{"formula": "aqueous-phase reaction of F⁻ with Si(SiH3)F2-SiH3 (Si cluster model) that breaks the Si-Si bond", "case": "extra explicit waters: 3, etchant: 1 M, mechanism: associative", "xc": "B3LYP-D4/C-PCM", "remark": "this method missed its lab check", "ΔG(lower → upper point) at T = 25 °C using the barrier-determining pair from ωB97M-V [kJ/mol]": 76.3}
{"formula": "the aqueous cleavage of the Si-Ge bond of Si(GeH3)(OH)2-GeH3 (a cluster model of SiGe) by water (helped by NH3)", "case": "3 further explicit waters, etchant at 1 mol/L, associative path", "xc": "B3LYP-D4/C-PCM", "remark": "this method missed its lab check; ωB97M-V's barriers for Ge and SiGe are far above those from measured etch rates", "ΔG(lower → upper point) at T = 25 °C using the barrier-determining pair from ωB97M-V [kJ/mol]": 61.8}
{"formula": "Ge–O bond cleavage in Ge(OH)3-OGe(OH)3 (a cluster model of GeO2) by HF in aqueous solution", "case": "extra explicit waters: 3, etchant: 1 M, mechanism: associative", "xc": "B3LYP-D4/C-PCM", "remark": "this method missed its lab check", "ΔG(lower → upper point) at T = 25 °C using the barrier-determining pair from ωB97M-V [kJ/mol]": 22.1}
{"formula": "aqueous etch step in which HF2⁻ breaks the Si-N bond of Si(NH2)2-NH in silicon nitride modeled as the ring cluster Si(NH2)2NH(SiH2NH)2", "case": "extra explicit waters: 3, etchant: 1 M, mechanism: associative", "xc": "B3LYP-D4/C-PCM", "remark": "this method missed its lab check; ωB97M-V's Si-N barriers are far below those from measured etch rates", "ΔG(lower → upper point) at T = 25 °C using the barrier-determining pair from ωB97M-V [kJ/mol]": 54.2}
{"formula": "the aqueous cleavage of the Si-O bond of Si(OH)3-OTi(OH)3 (a cluster model of a silicate of Ti) by water (helped by H3PO4)", "case": "3 further explicit waters, etchant at 1 mol/L, associative path", "xc": "B3LYP-D4/C-PCM", "remark": "this method missed its lab check; the metal has fewer neighbors than in many solids, so may react far more easily than its film; the metal may hold too few waters; forms with a further bridge, which can be much lower, were left out", "ΔG(lower → upper point) at T = 25 °C using the barrier-determining pair from ωB97M-V [kJ/mol]": 77.7}
{"formula": "the aqueous cleavage of the Si-N bond of Si(NHSiH3)2(NH2)-NHSiH3 (a cluster model of silicon nitride) by acid hydrolysis with H3O⁺", "case": "3 further explicit waters, etchant at 1 mol/L, associative path", "xc": "B3LYP-D4/C-PCM", "remark": "this method missed its lab check; ωB97M-V's Si-N barriers are far below those from measured etch rates", "ΔG(lower → upper point) at T = 25 °C using the barrier-determining pair from ωB97M-V [kJ/mol]": 49.9}
{"formula": "aqueous Ti(OH)3-OTi(OH)3 + H2PO4⁻ reaction (Ti–O cleavage, TiO2 cluster model)", "case": "plus 3 explicit H2O, etchant conc. 1 M, route beginning with attachment of the incoming group to the metal", "xc": "B3LYP-D4/C-PCM", "remark": "this method missed its lab check; the metal has fewer neighbors than in many solids, so may react far more easily than its film; the metal may hold too few waters; ωB97M-V's barriers on metals are below measured ones; forms with a further bridge, which can be much lower, were left out", "ΔG(lower → upper point) at T = 25 °C using the barrier-determining pair from ωB97M-V [kJ/mol]": 53.1}
{"formula": "Si-O bond-breaking reaction of the SiON model cluster Si(OSiH3)2(NH2)-OSiH3 by acid hydrolysis with H3O⁺ as the aqueous etchant", "case": "extra explicit waters: 3, etchant: 1 M, mechanism: associative", "xc": "B3LYP-D4/C-PCM", "remark": "this method missed its lab check", "ΔG(lower → upper point) at T = 25 °C using the barrier-determining pair from ωB97M-V [kJ/mol]": 33.3}
{"formula": "Si-N bond scission by aqueous HF in Si(NHSiH3)F2-NHSiH3 (a model cluster for Si3N4)", "case": "extra explicit waters: 3, etchant: 1 M, mechanism: associative", "xc": "B3LYP-D4/C-PCM", "remark": "this method missed its lab check; ωB97M-V's Si-N barriers are far below those from measured etch rates", "ΔG(lower → upper point) at T = 25 °C using the barrier-determining pair from ωB97M-V [kJ/mol]": 45.6}
{"formula": "aqueous-phase reaction of F⁻ with Si(SiH3)(OH)2-SiH3 (Si cluster model) that breaks the Si-Si bond", "case": "extra explicit waters: 3, etchant: 1 M, mechanism: associative", "xc": "B3LYP-D4/C-PCM", "remark": "this method missed its lab check", "ΔG(lower → upper point) at T = 25 °C using the barrier-determining pair from ωB97M-V [kJ/mol]": 65.7}
{"formula": "hydrolytic Si–N scission mediated by aqueous H3PO4 in a Si(OH)3-NHSi(OH)3 cluster representing silicon nitride", "case": "extra explicit waters: 3, etchant: 1 M, mechanism: associative", "xc": "B3LYP-D4/C-PCM", "remark": "this method missed its lab check; ωB97M-V's Si-N barriers are far below those from measured etch rates", "ΔG(lower → upper point) at T = 25 °C using the barrier-determining pair from ωB97M-V [kJ/mol]": 35.2}
{"formula": "cleavage of the Si–Si bond in the Si cluster model Si(OH)3-SiH3 by aqueous OH⁻", "case": "1 further explicit water, etchant at 1 mol/L, associative path", "xc": "B3LYP-D4/C-PCM", "remark": "this method missed its lab check; with so few waters the separated reactants lie too high, so the etchant seems too reactive", "ΔG(lower → upper point) at T = 25 °C using the barrier-determining pair from ωB97M-V [kJ/mol]": 58.6}
{"formula": "aqueous Sn(OH)3-OSn(OH)3 + OH⁻ reaction (Sn–O cleavage, SnO2 cluster model)", "case": "1 further explicit water, etchant at 1 mol/L, hydrolysis", "xc": "B3LYP-D4/C-PCM", "remark": "this method missed its lab check; the metal has fewer neighbors than in many solids, so may react far more easily than its film; the metal may hold too few waters; with so few waters the separated reactants lie too high, so the etchant seems too reactive; ωB97M-V's barriers on metals are below measured ones; forms with a further bridge, which can be much lower, were left out", "ΔG(lower → upper point) at T = 25 °C using the barrier-determining pair from ωB97M-V [kJ/mol]": 39.0}
{"formula": "the aqueous cleavage of the Si-Si bond of SiH-Si under the dimer of a nine-atom cage cut from Si(100) and capped with H (a cluster model of silicon) by F⁻", "case": "3 further explicit waters, etchant at 1 mol/L, direct path with no adduct", "xc": "B3LYP-D4/C-PCM", "remark": "this method missed its lab check", "ΔG(lower → upper point) at T = 25 °C using the barrier-determining pair from ωB97M-V [kJ/mol]": 126.2}
{"formula": "aq. HO2⁻ oxidation of SiF3-SiH3 (Si-Si bond, Si cluster model)", "case": "3 extra explicit H2O, [etchant] = 1 M, multistep oxidation pathway", "xc": "B3LYP-D4/C-PCM", "remark": "this method missed its lab check", "ΔG(lower → upper point) at T = 25 °C using the barrier-determining pair from ωB97M-V [kJ/mol]": 62.8}
{"formula": "Si–O bond cleavage in Si(OH)2F-OSiH3 (a cluster model of SiO2) by HF in aqueous solution", "case": "no further explicit waters, etchant at 1 mol/L, associative path", "xc": "B3LYP-D4/C-PCM", "remark": "this method missed its lab check", "ΔG(lower → upper point) at T = 25 °C using the barrier-determining pair from ωB97M-V [kJ/mol]": 107.4}
{"formula": "aqueous Ge(SiH3)(OH)2-SiH3 + H2F3⁻ reaction (Ge–Si cleavage, SiGe cluster model)", "case": "direct mechanism with no adduct intermediate, 3 additional explicit waters, etchant concentration 1 mol/L", "xc": "B3LYP-D4/C-PCM", "remark": "this method missed its lab check; ωB97M-V's barriers for Ge and SiGe are far above those from measured etch rates", "ΔG(lower → upper point) at T = 25 °C using the barrier-determining pair from ωB97M-V [kJ/mol]": 153.5}
{"formula": "oxidation of the germanium model compound GeH(GeH3)(OH)–GeH3 at its Ge–Ge bond by the HO2⁻ anion in water", "case": "microsolvated by 3 additional waters, 1 mol/L etchant, concerted oxidation", "xc": "B3LYP-D4/C-PCM", "remark": "this method missed its lab check; ωB97M-V's barriers for Ge and SiGe are far above those from measured etch rates", "ΔG(lower → upper point) at T = 25 °C using the barrier-determining pair from ωB97M-V [kJ/mol]": 77.0}
{"formula": "cleavage of the Si-N bond in Si(OH)3-NH2 (a Si3N4 model cluster) by aqueous F⁻", "case": "extra explicit waters: 2, etchant: 1 M, mechanism: associative", "xc": "B3LYP-D4/C-PCM", "remark": "this method missed its lab check; ωB97M-V's Si-N barriers are far below those from measured etch rates", "ΔG(lower → upper point) at T = 25 °C using the barrier-determining pair from ωB97M-V [kJ/mol]": 43.4}
{"formula": "aqueous reaction Si(OSiH3)(NH2)2-NHSiH3 + H2O (Si-N bond cleavage, silicon oxynitride cluster model)", "case": "microsolvated by 3 additional waters, in pure water, associative channel", "xc": "B3LYP-D4/C-PCM", "remark": "this method missed its lab check; ωB97M-V's Si-N barriers are far below those from measured etch rates", "ΔG(lower → upper point) at T = 25 °C using the barrier-determining pair from ωB97M-V [kJ/mol]": 73.7}
{"formula": "aqueous-phase hydrolysis of the Si-O linkage by H3O⁺ in the Si(OH)3-OSiH3 cluster representing SiO2", "case": "no further explicit waters, etchant at 1 mol/L, associative path", "xc": "B3LYP-D4/C-PCM", "remark": "this method missed its lab check; with so few waters the separated reactants lie too high, so the etchant seems too reactive", "ΔG(lower → upper point) at T = 25 °C using the barrier-determining pair from ωB97M-V [kJ/mol]": 75.3}
{"formula": "the aqueous cleavage of the Si-C bond of Si(OH)3-C2H5 (a cluster model of a low-k film, as made or after a plasma) by water", "case": "3 further explicit waters, in pure water, dissociative path", "xc": "B3LYP-D4/C-PCM", "remark": "this method missed its lab check", "ΔG(lower → upper point) at T = 25 °C using the barrier-determining pair from ωB97M-V [kJ/mol]": 195.6}
{"formula": "hydrolytic Si–N scission mediated by aqueous NH3 in a Si(OH)3-NH2 cluster representing silicon nitride", "case": "extra explicit waters: 3, etchant: 1 M, mechanism: associative", "xc": "B3LYP-D4/C-PCM", "remark": "this method missed its lab check; ωB97M-V's Si-N barriers are far below those from measured etch rates", "ΔG(lower → upper point) at T = 25 °C using the barrier-determining pair from ωB97M-V [kJ/mol]": 41.9}
{"formula": "the aqueous cleavage of the Si-Ge bond of SiH(GeH3)2-GeH3 (a cluster model of SiGe) by OH⁻", "case": "3 further explicit waters, etchant at 1 mol/L, associative path", "xc": "B3LYP-D4/C-PCM", "remark": "this method missed its lab check; ωB97M-V's barriers for Ge and SiGe are far above those from measured etch rates", "ΔG(lower → upper point) at T = 25 °C using the barrier-determining pair from ωB97M-V [kJ/mol]": 68.2}
{"formula": "F⁻-facilitated Si–Si hydrolysis step in aqueous silicon etching (cluster model Si(SiH3)2(OH)-SiH3)", "case": "direct mechanism with no adduct intermediate, 3 additional explicit waters, etchant concentration 1 mol/L", "xc": "B3LYP-D4/C-PCM", "remark": "this method missed its lab check", "ΔG(lower → upper point) at T = 25 °C using the barrier-determining pair from ωB97M-V [kJ/mol]": 93.9}
{"formula": "the aqueous cleavage of the Si-C bond of Si(NH2)3-CH2SiH3 (a cluster model of SiCN) by HF2⁻", "case": "3 further explicit waters, etchant at 1 mol/L, associative path", "xc": "B3LYP-D4/C-PCM", "remark": "this method missed its lab check; probably overstates the barrier, as another protonated group would leave first", "ΔG(lower → upper point) at T = 25 °C using the barrier-determining pair from ωB97M-V [kJ/mol]": 144.7}
{"formula": "aqueous oxidation of the Si-H bond of SiH(SiH3)2-H (a cluster model of silicon) by H2O2 with F⁻", "case": "nonconcerted oxidation, 3 additional explicit H₂O, 1 M preformed etchant complex", "xc": "B3LYP-D4/C-PCM", "remark": "this method missed its lab check", "ΔG(lower → upper point) at T = 25 °C using the barrier-determining pair from ωB97M-V [kJ/mol]": 125.7}
{"formula": "aqueous-phase silicon–nitrogen bond scission by two HF in silicon nitride modeled as the Si(NHSiH3)3-NH2 cluster", "case": "explicit solvation by 3 extra waters, 1 molar etchant in preassociated form, associative channel", "xc": "B3LYP-D4/C-PCM", "remark": "this method missed its lab check; ωB97M-V's Si-N barriers are far below those from measured etch rates", "ΔG(lower → upper point) at T = 25 °C using the barrier-determining pair from ωB97M-V [kJ/mol]": 47.6}
{"formula": "H3O⁺-mediated hydrolytic rupture of the Nb–N bond of the oxidized niobium nitride surface model NbO(OH)2-NHNbO(OH)2 in aqueous acid", "case": "3 more waters included explicitly, 1 mol dm⁻³ etchant, proceeds by hydrolysis", "xc": "B3LYP-D4/C-PCM", "remark": "this method missed its lab check; rough, as its top isn't a saddle; the metal has fewer neighbors than in many solids, so may react far more easily than its film; the metal may hold too few waters; ωB97M-V's barriers on metals are below measured ones; forms with a further bridge, which can be much lower, were left out", "ΔG(lower → upper point) at T = 25 °C using the barrier-determining pair from ωB97M-V [kJ/mol]": 22.8}
{"formula": "the aqueous cleavage of the P-O bond of PO(OH)2-OPO(OH)2 (a cluster model of phosphosilicate glass) by F⁻", "case": "3 further explicit waters, etchant at 1 mol/L, associative path", "xc": "B3LYP-D4/C-PCM", "remark": "this method missed its lab check", "ΔG(lower → upper point) at T = 25 °C using the barrier-determining pair from ωB97M-V [kJ/mol]": 101.6}
{"formula": "aqueous cleavage of the B-O bond of [B(OH)3-OSiH3]⁻ (a cluster model of borosilicate glass) by F⁻", "case": "with 3 extra water molecules treated explicitly, 1 mol L⁻¹ etchant, via a dissociative pathway", "xc": "B3LYP-D4/C-PCM", "remark": "this method missed its lab check; continuum solvation is poor at so high a charge", "ΔG(lower → upper point) at T = 25 °C using the barrier-determining pair from ωB97M-V [kJ/mol]": 57.8}
{"formula": "aqueous reaction Si(NH2)F2-NH2 + OH⁻ (Si–N scission, SiN_x cluster model)", "case": "extra explicit waters: 3, etchant: 1 M, mechanism: associative", "xc": "B3LYP-D4/C-PCM", "remark": "this method missed its lab check; ωB97M-V's Si-N barriers are far below those from measured etch rates", "ΔG(lower → upper point) at T = 25 °C using the barrier-determining pair from ωB97M-V [kJ/mol]": 42.8}